DFT results

crystal & space group & case & theory & remark & result \\
\hline
a-InGaZnO4 (cooling rate 270 K/ps) & - & Zn atom (bonded to 4 O at 1.89 to 2.12 Å), pristine, quenched model 1 & HSE06 on r2SCAN geometries & such values missed their lab check; a learned potential made the glass & quadrupole coupling C_Q of ⁶⁷Zn 26.3 MHz \\
α-cristobalite SiO2(101) surface with a single-silanol density of 4.9 nm⁻² & - & reaction O-H* + AlCl3 → O-AlCl2* + HCl (first ligand exchange), lateral cell area of 1.63 nm² & r2SCAN+rVV10 & - & length of the new Al-O bond in the product 1.71 Å \\
Ti adatom on the Si/Ti-terminated (10-10) surface of Mn5Si3-type Ti5Si3 & - & non-reconstructed surface, lowest-γ termination & RPBE & the same calculation in r2SCAN missed its lab check on pure metals' adatoms; uses lower magnetic states in which it wasn't relaxed & migration barrier (along [001]) 0.54 eV; activation energy of diffusion, formation plus migration (along [001], stoichiometric crystal at 300 °C) 0.98 eV; migration barrier (across [001]) 1.08 eV; activation energy of diffusion, formation plus migration (across [001], stoichiometric crystal at 300 °C) 1.52 eV \\
AlN(10-10) with all Al on-top sites singly occupied by NH2 and all N on-top sites by H & - & band of the N-H stretch of weakly hydrogen-bonded NH bonded to three Al (6 modes per cell), A_cell = 0.9 nm² & r2SCAN+rVV10 & rough for a hydrogen-bonded group & anharmonic wavenumber (Morse estimate) 3123 cm-1 \\
gaseous TMDSO⁺ & - & doublet, cation of: 1,1,3,3-tetramethyldisiloxane & ωB97X-D3(BJ) & - & shortest Si-O bond length 1.580 Å; longest Si-O bond length 1.718 Å \\
threefold-coordinated Si atom (neighbors Ge, O and Si) with H added near the interface of HfO2/SiO2 on Si0.75Ge0.25(001) biaxially strained to match Si & - & interface 1 (upper (001) face of Si0.75Ge0.25 under SiO2), 0.6 Å into Si0.75Ge0.25 & HISS & one site in one model; a lower structure may be missing; the same calculation in HSE06 missed its lab check & binding energy (positive if bound) relative to a free H atom (charge 0 before and after) 3.59 eV; binding energy (positive if bound) relative to a free H atom (Fermi level at the VBM of Si0.75Ge0.25) 3.25 eV; binding energy (positive if bound) relative to a free H atom (Fermi level at mid-gap of Si0.75Ge0.25) 3.59 eV; binding energy (positive if bound) relative to a free H atom (Fermi level at the CBM of Si0.75Ge0.25) 3.59 eV \\
alpha-Al2O3 & R-3c & As on O's site, in its lowest form at each charge & DD-r2SCAN & not checked against measurements & relaxation volume (charge +1, Fermi level at the valence band top) 19.0 Å³; relaxation volume (charge +1, Fermi level at the conduction band bottom) 27.1 Å³; slope of the formation energy with tensile biaxial strain in the (001) plane (charge +1, Fermi level at the valence band top) -530 meV/%; slope of the formation energy with tensile strain under uniaxial stress along [100] (charge +1, Fermi level at the valence band top, minimum over orientations) -237 meV/%; slope of the formation energy with tensile strain under uniaxial stress along [100] (charge +1, Fermi level at the valence band top, maximum over orientations) -92 meV/% \\
CsCl-type TlCa & - & DFT-r2SCAN optimised crystal structure & r2SCAN + Boltzmann transport with a constant mean free path & not checked against measurements & transverse orbital magnetoresistance Δρ/ρ (averaged over three axes, with field times mean free path at 100 T nm) 1.4 %; transverse orbital magnetoresistance Δρ/ρ (averaged over three axes, with field times mean free path at 1000 T nm) 28 %; longitudinal orbital magnetoresistance Δρ/ρ (averaged over three axes, with field times mean free path at 100 T nm) 0.20 %; longitudinal orbital magnetoresistance Δρ/ρ (averaged over three axes, with field times mean free path at 1000 T nm) 3.0 % \\
CHCNH(ads) on Rh(111) & - & - & r2SCAN+rVV10//rev-vdW-DF2 & the same calculation in rev-vdW-DF2 missed its lab check; the slab's lower magnetic state isn't used & formation energy (against CH4(g), NH3(g) and H2(g)) 2.82 eV \\
midpoint geometry between the AbA-BcB and AbA-CaC stacking orders of R-type bilayer MoS2 & - & notation starts at the bottom, capitals mark anions, charge added by symmetric dual gating, carriers thermalized at 300 K, structure kept fixed & rev-vdW-DF2 & not checked against measurements & electronic free energy relative to AbA BcB stacking with 3×10¹³ electrons per cm² 16.14 meV per unit cell \\
CoSi2 & #225 & interstitial cobalt & DFT-r2SCAN & not checked against measurements & migration volume 6.0 Å³; magnitude of the saddle's imaginary frequency 4.8 THz \\
alpha-SnO & P4/nmm & interstitial Ti & r2SCAN+rVV10 with HSE06 band edges & an unsure finite-size correction; a lower state may be missing; less sure for a partly filled d or f shell; a charge may not be stable; this method missed its lab check & transition level above valence band (+2/+1) 0.14 eV; transition level below conduction band (+2/+1) 0.13 eV \\
clean (110) surface of tungsten & - & ethanethiol adsorbed, slab cell with a surface area of 1.13 nm² & transition-state theory on r2SCAN+rVV10 & - & Arrhenius activation energy of molecular desorption (250 °C) 1.92 eV; log10 of the prefactor of molecular desorption in s⁻¹ (250 °C) 17.5; log10 of the rate constant of molecular desorption in s⁻¹ (150 °C) -5.5; log10 of the rate constant of molecular desorption in s⁻¹ (250 °C) -1.1; log10 of the rate constant of molecular desorption in s⁻¹ (350 °C) 1.9; log10 of the rate constant of molecular desorption in s⁻¹ (450 °C) 4.0 \\
W-substituted SnO2 (P42/mnm, Sn-site dopant fraction x = 4.17%, N_W = 1.1×10²¹ cm⁻³) & - & periodic neutral impurities, r2SCAN lattice of the undoped host, spin-orbit coupling neglected & LAK on r2SCAN geometries & not checked against measurements; dopant states pin the Fermi level, so the carrier count is an estimate & calculated mean energy of the majority-spin W d level in the gap (above the valence band edge) 1.67 eV; calculated bottom of the majority-spin W d level in the gap (above the valence band edge) 1.67 eV; calculated top of the majority-spin W d level in the gap (above the valence band edge) 1.68 eV; filling of the majority-spin W d level in the gap 100 %; share on W of the majority-spin W d level in the gap 72 % \\
a free-standing (112) film of 3 cation layers cut from tetragonal (P42/nmc) HfO2 & - & indexed on a 3.6 × 3.6 × 5.2 Å cell, bare, held to its symmetry & r2SCAN+rVV10 & not checked against measurements; keeps its phase only while its symmetry is held; the k-mesh can miss a band edge & ionisation energy (mean of both faces) 6.00 eV; electron affinity (mean of both faces) 2.00 eV; calculated band gap (counting any surface states) 4.0 eV \\
gas-phase reaction WCl6 + SiH4 → WHCl5 + SiH3Cl & - & - & transition-state theory on CCSD(T)//ωB97M-V & not checked against measurements & log10 of the rate per molecule in s⁻¹ under 100 Pa of the co-reactant (200 °C) -6.1; log10 of the rate per molecule in s⁻¹ under 100 Pa of the co-reactant (300 °C) -4.3; log10 of the rate per molecule in s⁻¹ under 100 Pa of the co-reactant (400 °C) -3.0 \\
an adatom of P on free-standing monolayer 2H-MoSe2 & - & - & DFT-HSE06 & the same atoms are lower as another defect; such sites, shapes and spins missed their lab check & height of the P atom above the sheet's outer atomic plane (charge 0) 2.13 Å; Bader charge of the P atom (charge 0) 0.05 e; net spin moment (charge -1) 0.0 μB; distance from the P atom to its nearest neighbour, Se (charge -1) 2.09 Å; height of the P atom above the sheet's outer atomic plane (charge -1) 2.10 Å; Bader charge of the P atom (charge -1) -0.06 e \\
RbTe6 & #15 & crystal structure from r2SCAN, cell edges b, a, c in order of increasing length & LAK + Boltzmann transport with a constant relaxation time & the same calculation in r2SCAN missed its lab check on Hall coefficients for a constant mean free path; without dispersion, so weakly bound layers or chains may lie too far apart; so anisotropic that a polycrystal's value can lie far from the mean; numerically unsure, as it hardly conducts in one direction & ordinary weak-field Hall coefficient at 295 K (negative if electron-like) (averaged over directions) 30.4 ×10⁻¹⁰ m³/C \\
Si (Fd-3m) with Te on 0.463% of the Si sites (2.3×10²⁰ cm⁻³) & - & periodic array of neutral dopants, at the undoped r2SCAN lattice, no spin-orbit coupling & LAK on r2SCAN geometries & not checked against measurements; its carriers are neither clearly free nor bound & calculated mean energy of the majority-spin impurity band in the gap (above the valence band edge) 1.05 eV; calculated bottom of the majority-spin impurity band in the gap (above the valence band edge) 0.91 eV; calculated top of the majority-spin impurity band in the gap (above the valence band edge) 1.09 eV; filling of the majority-spin impurity band in the gap 95 %; share on Te of the majority-spin impurity band in the gap 14 %; share on Te's neighbors of the majority-spin impurity band in the gap 31 % \\
Al & Fm-3m & open step along [11-2] on the (111) surface, unreconstructed, one layer high, from the vicinal (243) surface with terraces 8.5 Å wide & DFT-PBEsol & such dipoles came out smaller than the few measured ones & step dipole moment per period (positive if it lowers the work function) -0.086 D \\
a-In–Ga–Zn–O with cation ratio In:Ga:Zn = 3:1:2 & - & In atom (neighbours O at 2.09, 2.10, 2.16, 2.17, 2.37 and 2.41 Å; nearest metal Ga at 3.14 Å; 2.84 Å from the defect) at interstitial H (charge +1; as a hydroxyl; nearest metals Ga at 2.7 Å, In at 2.8 Å, In at 2.8 Å, In at 2.8 Å and Zn at 2.9 Å) & DFT-r2SCAN & not checked against measurements; a learned potential made the glass; includes a lasting rearrangement of the glass; without the cell's charged background, about 0.2 eV higher per unit of positive charge; with the core hole its sign may differ & initial-state In 1s binding-energy shift (relative to its element's mean in the defect-free film) 0.19 eV; initial-state In 1s binding-energy shift (relative to the same atom without the defect) -0.22 eV \\
hydrogenated a-SiC containing 42 atom % H (Si40C44H60 supercell) & - & reaction Si-Si + NH3 → Si-NH2 + H-Si of one molecule with one Si-Si bond, typical-bond average, N = 3 & rev-vdW-DF2 on r2SCAN+rVV10 geometries & barely checked against measurements; the glass is a bond-switching model; probably about 0.2 eV too low, to judge by coupled cluster on molecules; many such bonds gave no path; at some sites the attacked bond doesn't fully break & transition-state energy (relative to the free gas and the empty glass) 2.84 eV; activation barrier (from the molecule's lowest state beside the bond) 2.48 eV \\
clean (111) surface of copper & - & reaction Ru(tmm)(CO)3 → Ru(tmm)(CO)2* + CO* (Ru(tmm)(CO)3 = tricarbonyl(trimethylenemethane)ruthenium) at a full inhibitor layer of diethyl sulfide (bound by Et2S → C4H9S* + ½ H2; 2.7 per nm²), less one molecule per cell,, slab cell with a surface area of 1.48 nm² & r2SCAN+rVV10 & the inhibitors move aside, over an unknown barrier & reacting Ru-C distance at the transition state 2.60 Å; reacting C-Cu distance at the transition state 1.88 Å \\
Al(CH3)F* dissociation to Al(CH3)* + F* on the IrAl(110) surface exposing both Al and Ir & - & - & r2SCAN+rVV10//rev-vdW-DF2 & this method puts whole depositions too far uphill & reaction energy (each species adsorbed separately) 0.92 eV \\
CoBe12 & I4/mmm & r2SCAN structure & HSE06 + Boltzmann transport with a constant relaxation time & the same calculation in r2SCAN missed its lab check on Hall coefficients for a constant mean free path & ordinary weak-field Hall coefficient at 295 K (negative if electron-like) (field along a) 7.95 ×10⁻¹⁰ m³/C; ordinary weak-field Hall coefficient at 295 K (negative if electron-like) (field along c) -0.564 ×10⁻¹⁰ m³/C; ordinary weak-field Hall coefficient at 295 K (negative if electron-like) (averaged over directions) 5.11 ×10⁻¹⁰ m³/C \\
an As dangling bond (backed by one As, one Ga and one In) with O in place of the As near the interface of Al2O3 on As-terminated In0.5Ga0.5As(001) & - & 0.9 Å into the In0.5Ga0.5As from interface 1, the upper As-terminated (001) face of In0.5Ga0.5As against Al2O3 & DFT-r2SCAN & one site in one model; one charge is only metastable; includes a wider rearrangement of the stack; the same calculation in HSE06 missed its lab check & transition level above valence band of In0.5Ga0.5As (0/-2) -0.06 eV; transition level above valence band of In0.5Ga0.5As (-1/-2) -0.28 eV \\
pair of neutral Co and Mo atoms in vacuum & - & pair potential normalized to the Coulomb repulsion of the bare nuclei, lowest electronic state obtained & scalar-relativistic r2SCAN & not checked against measurements & screening function (0.25 Å apart) 0.176; screening function (0.3 Å apart) 0.136; screening function (0.35 Å apart) 0.106; screening function (0.4 Å apart) 0.0844; screening function (0.45 Å apart) 0.0677; screening function (0.5 Å apart) 0.0549 \\
β-phase Ga2O3 (010) facet with a hydroxyl layer of 5.8 terminally bound and 5.8 bridge-bonded OH per nm² & - & Ga atom (in GaHO; bonded to O, and to 4 O of the surface) of the adsorbed product of the step (O)2GaEt* + H2O → (O)2Ga(OH)* + C2H6 (earlier: GaEt3 binds at O-H and loses Et as C2H6, then the grafted group loses Et as C2H6 to another O-H), at a coverage of 0.73/nm² & PBEsol ΔSCF on r2SCAN+rVV10 geometries & its lab check passed, but had no case like this; the product may have lower forms & core-level Ga 2p3/2 binding-energy shift (relative to the substrate's own line) -0.03 eV \\
Nb (bcc) Sigma 13 (320)[001] STGB & - & - & RPBE & the same calculation in r2SCAN missed its lab check & grain boundary energy 0.904 J/m² \\
gas-phase abstraction pathway from Zn(C2H5)2 + OH to Zn(CH3CH)(C2H5) + H2O & - & - & ωB97M-V//ωB97X-D3(BJ) & - & reaction enthalpy at 298 K -93.4 kJ/mol; Gibbs energy of reaction at 100 °C and 1 bar -101.6 kJ/mol; Gibbs energy of reaction at 200 °C and 1 bar -103.7 kJ/mol; Gibbs energy of reaction at 300 °C and 1 bar -105.9 kJ/mol; Gibbs energy of reaction at 400 °C and 1 bar -108.0 kJ/mol \\
solid Zn4(C2H7N2)4(Et)4 (C2H7N2 has SMILES CN(C)[NH-]) & - & molecular crystal, SG P21/c, 4 f.u./primitive cell & rev-vdW-DF2 & - & mean Zn-C bond length 2.004 Å; mean Zn-N bond length 2.120 Å; shortest intermolecular H-H contact 2.12 Å; shortest intermolecular C-H contact 2.80 Å; shortest intermolecular C-C contact 3.62 Å \\
SiH3I* dissociation to SiH3* + I* on the NiSi(111) surface exposing both Ni and Si & - & - & RPBE//rev-vdW-DF2 & the saddle is mainly another motion than the bond's breaking; the reactant is unbound in this method, so this means little & activation barrier from the adsorbed reactant 0.35 eV \\